We ran r2SCAN on a neutral Oᵢ center in AgCuAl₆ (space group Fm3̄m, #225) (32-atom cell) and found that its maximum atomic displacement in the host lattice is 0.377 Å. When a neutral He interstitial in LaAgCuZn3 (space group P-6m2) (36-atom cell) is calculated with r2SCAN, the maximum atomic displacement in the host lattice is 0.233 Å. When a neutral Cᵢ center in Ta₂MoAlN₂ (space group P4/nmm, #129) (48-atom cell) is calculated with r2SCAN, the maximum atomic displacement in the host lattice is 0.310 Å. We ran r2SCAN on a neutral Hᵢ center in RuPt₂ (space group I4/mmm, #139) (27-atom cell) and found that its maximum atomic displacement in the host lattice is 0.041 Å. When a neutral Rb interstitial in Cs2RbFeF6 (space group Fm-3m) (30-atom cell) is calculated with r2SCAN, the maximum atomic displacement in the host lattice is 0.661 Å. When a neutral Mg interstitial in MgZnO2 (space group Pmc21) (32-atom cell) is calculated with r2SCAN, the maximum atomic displacement in the host lattice is 1.140 Å. When a neutral V_Co center in LuCoH₃ (space group Cmcm, #63) (30-atom cell) is calculated with r2SCAN, the maximum atomic displacement in the host lattice is 0.212 Å. We ran r2SCAN on a neutral O interstitial in La3Cu4P4 (space group Immm) (33-atom cell) and found that its maximum atomic displacement in the host lattice is 0.114 Å. We ran r2SCAN on a neutral B interstitial in Ti3FePd12 (space group P-6m2) (48-atom cell) and found that its maximum atomic displacement in the host lattice is 0.101 Å. We ran r2SCAN on a neutral Cuᵢ center in Cd₂ZnTe₃ (space group P1, #1) (36-atom cell) and found that its maximum atomic displacement in the host lattice is 0.121 Å. We ran r2SCAN on a neutral Cᵢ center in Ti₆PtIn (space group Pm3̄, #200) (32-atom cell) and found that its maximum atomic displacement in the host lattice is 0.431 Å. When a neutral Pbᵢ center in PbSnSSe (space group P2₁/m, #11) (32-atom cell) is calculated with r2SCAN, the maximum atomic displacement in the host lattice is 1.481 Å. We ran r2SCAN on a neutral Pt interstitial in Cs2PtH4 (space group P42/mnm) (28-atom cell) and found that its maximum atomic displacement in the host lattice is 0.576 Å. We ran r2SCAN on a neutral V_Co center in YMnCo₄ (space group F4̄3m, #216) (24-atom cell) and found that its maximum atomic displacement in the host lattice is 0.199 Å. When a neutral Hᵢ center in PtSeTe (space group C2/m, #12) (36-atom cell) is calculated with PBEsol, the maximum atomic displacement in the host lattice is 0.608 Å. We ran HSE06 on a neutral Oᵢ center in BaHBr₂ (space group P2/m, #10) (32-atom cell) and found that its maximum atomic displacement in the host lattice is 0.550 Å. When a neutral Ar interstitial in InAlP2 (space group P-4m2) (32-atom cell) is calculated with r2SCAN, the maximum atomic displacement in the host lattice is 0.183 Å. When a neutral C interstitial in MgRh2Al (space group Fm-3m) (32-atom cell) is calculated with r2SCAN, the maximum atomic displacement in the host lattice is 0.504 Å. When a neutral Bᵢ center in ZrCoCu₂ (space group I4/mmm, #139) (36-atom cell) is calculated with r2SCAN, the maximum atomic displacement in the host lattice is 0.628 Å. We ran r2SCAN on a neutral He interstitial in Ta3Bi2S6 (space group P63/mcm) (44-atom cell) and found that its maximum atomic displacement in the host lattice is 0.047 Å. We ran PBEsol on a neutral P interstitial in Ga2AlNP2 (space group Cm) (36-atom cell) and found that its maximum atomic displacement in the host lattice is 1.424 Å. When a neutral Nᵢ center in MgAuCu₂ (space group P4/mmm, #123) (32-atom cell) is calculated with r2SCAN, the maximum atomic displacement in the host lattice is 0.084 Å. When a neutral Seᵢ center in ordered InSe₀.₅S₀.₅ (space group P3m1, #156) (36-atom cell) is calculated with r2SCAN+D3(BJ), the maximum atomic displacement in the host lattice is 1.086 Å. We ran r2SCAN on a neutral F interstitial in NaFeAlH6 (space group P312) (72-atom cell) and found that its maximum atomic displacement in the host lattice is 0.371 Å.